First-principles data

| Compound | Space group | Theory | ΔHf [eV per atom] | observed |
|---|---|---|---|---|
| rock-salt YN | - | rev-vdW-DF2 | -1.9 | formation enthalpy = -71.5 kcal/mol (fcc, 298 K) |
| Ni1 Pr1 | Cmcm, No. 63 | DFT-PBEsol | -0.3 | formation enthalpy = -56.2 kJ/mol (CrB type) |